{"compound": "O in the asymmetric (9 5̄ 4̄ 3̄)/(3̄ 8 5̄ 7̄) boundary of a 77°-misoriented hcp Ru bicrystal", "system": "lowest-energy configuration found, 2.17 solute atoms/nm²", "method": "r2SCAN + Landauer transport", "remark": "this method missed its lab check on pure metals' clean boundaries; the solute changed the boundary's structure", "additional specific resistance due to the solute [fΩ m²]": 0.076, "specific resistance (resistance × area) [fΩ m²]": 0.780, "electron reflection coefficient R (mean), (9 5̄ 4̄ 3̄) side incidence [%]": 53.7, "electron reflection coefficient R (mean), (3̄ 8 5̄ 7̄) side incidence [%]": 57.1, "area-normalised Landauer conductance, G/A [×10¹⁵ S/m²]": 0.7104}
{"compound": "fcc Cu Σ3(111)[11̄0] symmetric tilt GB (coherent twin) with H solute", "system": "interstitial, 3.01 solute atoms/nm²", "method": "PBEsol + Landauer transport", "remark": "the same calculation in r2SCAN missed its lab check on pure metals' clean boundaries; the solute hardly binds there; the solute's site lies off the boundary plane; may not be converged", "additional specific resistance due to the solute [fΩ m²]": 0.0522, "specific resistance (resistance × area) [fΩ m²]": 0.0789, "average electron reflection coefficient [%]": 8.08, "area-normalised Landauer conductance, G/A [×10¹⁵ S/m²]": 1.024}
{"compound": "interstitial C impurity at a Σ17 asymmetric high-angle grain boundary in bcc Mo (61.9°, (1 5̄ 5)/(7̄ 1̄ 1))", "system": "position 14 in the MLIP stability order of 64 sites (most stable = 1), coverage of 0.71 solute atoms per nm²", "method": "r2SCAN + Landauer transport", "remark": "this method missed its lab check on pure metals' clean boundaries", "additional specific resistance due to the solute [fΩ m²]": 0.042, "specific resistance (resistance × area) [fΩ m²]": 0.994, "electron reflection coefficient R (mean), (1 5̄ 5) side incidence [%]": 53.2, "electron reflection coefficient R (mean), (7̄ 1̄ 1) side incidence [%]": 55.7, "area-normalised Landauer conductance, G/A [×10¹⁵ S/m²]": 0.5477}
{"compound": "magnesium replacing ruthenium at a Σ5 (310)[001] symmetrical tilt boundary in CsCl-structured RuAl", "system": "solute coverage of 3.55 nm⁻²", "method": "LAK + Landauer transport", "remark": "the same calculation in r2SCAN missed its lab check on pure metals' clean boundaries; may not be converged", "additional specific resistance due to the solute [fΩ m²]": -0.25, "specific resistance (resistance × area) [fΩ m²]": 2.32, "average electron reflection coefficient [%]": 75.1, "area-normalised Landauer conductance, G/A [×10¹⁵ S/m²]": 0.3237}